Computed values

[MS-B86bl] ScRhCu4 [F-43m], neutral Rh-on-Cu antisite, 24-atom cell, from the pure elements (remark: doubtful: it includes the strain energy of another functional's geometry): formation energy = 0.0 eV
[r²SCAN] SrCaMg4Ag8 [P4/mmm]: mean atomic volume = 21 Å³/atom
[r2SCAN+D3(BJ)] WMoS3Te [R3m], neutral tellurium antisite on the molybdenum site, 54-atom supercell: mean radial displacement of the defect's first coordination shell (positive outward) = 0.202 angstrom, maximum host-atom displacement = 0.329 angstrom
[HSE12s] Cr2GaC MAX phase [P63/mmc], Ni substituting for Ga, 1 in 8: density of states within about 0.4 eV of the Fermi energy = 0.309 states/eV per atom
[GGA-PBEsol] NiSnSb2 [P3m1]: mean atomic volume = 27 Å³/atom
[HSE] Ba2Mg3Zn [R-3m], indium atom occupying a magnesium lattice site, 1 of 12 replaced: density of states within about 0.4 eV of the Fermi energy = 0.752 states/eV per atom
[optB88-vdW] Nb3Au [P4/mmm], (110) slab, 7.1 Å thick: vacuum work function = 4.2 eV
[WC] Y5N [R-3m], (11-20) slab, 5.2 Å thick: E_surf = 1.4 J/m^2
[HSE06+D3(BJ)] HfZr3S4Se4 [P1], neutral selenium-site vacancy (site 4 of 4), 24-atom simulation cell, with respect to the elemental phases (remark: doubtful: it includes the strain energy of another functional's geometry): formation energy = 4.1 eV
[r²SCAN] matlockite-type GdOCl, (100) slab, 9.7 Å thick: highest spin moment of any atom = 6.924 Bohr magnetons
[r²SCAN] CsRbNaAs [P63mc]: formation energy per atom = -0.5 eV atom⁻¹
[r2SCAN+D3(BJ)-ATM] TaRu3 [P63/mmc], (0001) slab, 6.5 Å thick: E_surf = 2.8 J/m^2
[BEEF-vdW] CaMg2P2O8 [P-3]: electron effective mass = 0.53 m_0
[vdW-DF2] TiVCSi [Pmm2], neutral native carbon interstitial, 32-atom simulation cell, with respect to the elemental phases (remark: doubtful: it includes the strain energy of another functional's geometry): formation energy = 0.9 eV
[MACE-MPA-0 (machine-learned potential)] Nb4B2SnAs [P-6m2], (11-20) slab, 5.0 Å thick: E_surf = 2.2 J/m^2
[r²SCAN] Pb3CdSSe3, neutral Pb-on-Cd antisite in a sheet, 32-atom cell (remark: doubtful): VBM depth below vacuum = 4.7 eV